Simulation summary

RPBE gives interstitial N solute at the asymmetric 52.2° Σ75 (3 -4 0)/(2 -11 10) boundary in fcc Cu (90 sites prescreened with a machine-learned potential, this one at rank 47 from the most stable, 1.04 solute atoms per square nanometre) (remark: not checked against measurements; may depend on the cell's size) a ΔE_seg (reference: solute at its most stable site in bulk Cu, negative = favourable) of -0.25 eV.